Computed values

formula  space group  case  method  remark  surface energy [J/m²]
Ca3ZnTe4 (calcium zinc telluride)  P-43m  (100)-oriented surface  r2SCAN+rVV10  -  0.4
intermetallic Mn3Co4Al  I4/mmm  (211)-oriented surface  r2SCAN  -  2.4
Tl2Ag2GeTe4  P2/c  (100)-oriented surface  r2SCAN+rVV10  perhaps lowered by a distortion  0.2
Zr3TaCo8  R3m  (01-15) surface  r2SCAN  -  2.4
Zr5CuSb3  P63/mcm  (11-20) surface  r2SCAN  -  1.5
double perovskite Sr2NiMoO6  I4/m  (101)-oriented surface  r2SCAN  -  1.2
BaSrZr2O6 (barium strontium zirconium oxide)  Cmmm  (001)-oriented surface  r2SCAN  -  1.2
intermetallic Zr4In5  I4/mmm  (301)-oriented surface  r2SCAN  -  1.2
ordered inverse spinel Zn2TiO4  -  (001)-oriented surface  r2SCAN+rVV10  may be polar  1.8
BaZnBiAs (barium zinc bismuth arsenide)  I4/mmm  (103)-oriented surface  r2SCAN+rVV10  -  0.6
PbTiS2 (lead titanium sulfide)  R-3m  (0001)-oriented surface  r2SCAN  -  0.3
YZnAlGe2  P3m1  (10-11) surface  r2SCAN  -  0.7